Formula; Space group; Case; Functional; Remark; Result
Al₂O₃ on the cation-terminated In₀.₅Ga₀.₅As(001) surface; -; "Al atom (bonded to 4 O at 1.71 to 1.80 Å; 1.8 Å from the defect's centre; 1.8 Å into the amorphous Al2O3 from the interface) at an O vacancy (charge 0; at the interface) in a stack"; PBEsol ΔSCF on HSE06 geometries; "atoms' shifts narrowly missed their lab check; one small model of the interface; the alloy is an ordered stand-in; includes a wider rearrangement of the stack; its carriers may lie in a trap of the stack's own; atoms move off their sites; the frozen core made Al's shifts 12% off in test molecules"; "Al 2p chemical shift from the average binding energy in the bulk-like region of the amorphous Al₂O₃ in the absence of the defect -0.11 eV; initial-state Al 2p CLS vs. the mean line of the defect-free a-Al₂O₃ interior 0.07 eV; ΔBE(Al 2p), final-state component, w.r.t. avg. BE inside defect-free a-Al₂O₃ -0.18 eV"
amorphous Al2O3 on amorphous InGaZn4O7; -; "Al atom (bonded to 4 O at 1.69 to 1.95 Å; 3.2 Å from the defect's centre; 0.3 Å into the amorphous InGaZn4O7 from the interface) at an O vacancy (charge 0; 1.0 Å into the amorphous InGaZn4O7 from the interface) in a stack"; HSE06 ΔSCF; "atoms' shifts narrowly missed their lab check; one small model of the interface; includes a wider rearrangement of the stack; atoms move off their sites; the frozen core made Al's shifts 12% off in test molecules; includes this model's interface dipole"; Al 2p chemical shift from the average binding energy in the bulk-like region of the amorphous Al₂O₃ in the absence of the defect 0.24 eV
wurtzite AlN; P6₃mc, no. 186; Zr_Al–C_N pair, charge 0, atom: Al with 3 N at 1.90 Å and 1 C at 1.92 Å, 1.9 Å from the defect; PBEsol ΔSCF on r2SCAN geometries; such values missed their lab check, which had only other elements; E_B(Al 2p) − E_B(Al 2p, perfect crystal) -0.54 eV
α-Al₂O₃; -; Zr_Al–Si_Al pair, charge -2, atom: Al with 3 O at 1.79 Å, 2.4 Å from the defect; PBEsol ΔSCF on r2SCAN geometries; such values missed their lab check, which had only other elements; E_B(Al 2p) − E_B(Al 2p, perfect crystal) -1.58 eV
rhombohedral LaAlO₃; -; Hᵢ–Hᵢ pair, charge 0, atom: Al with 6 O at 1.90 to 1.93 Å, 2.4 Å from the defect; PBEsol ΔSCF on r2SCAN geometries; such values missed their lab check, which had only other elements; E_B(Al 2p) − E_B(Al 2p, perfect crystal) 0.09 eV
Al₀.₂₅Ga₀.₇₅N(0001) with an overlayer of Al₂O₃; -; "Al atom (bonded to 5 O at 1.77 to 2.25 Å; 3.3 Å from the defect's centre; 1.9 Å into the amorphous Al2O3 from the interface at the Ga face (0001) of Al0.25Ga0.75N) at interstitial H (charge +1; 0.7 Å into the amorphous Al2O3 from the interface at the Ga face (0001) of Al0.25Ga0.75N) in a stack"; HSE06 ΔSCF; "atoms' shifts narrowly missed their lab check; one small model of the interface; the glass has partly ordered; a bond of the stack has broken; the frozen core made Al's shifts 12% off in test molecules; includes this model's interface dipole"; Al 2p core-level shift relative to the mean binding energy inside defect-free Al₀.₂₅Ga₀.₇₅N 1.36 eV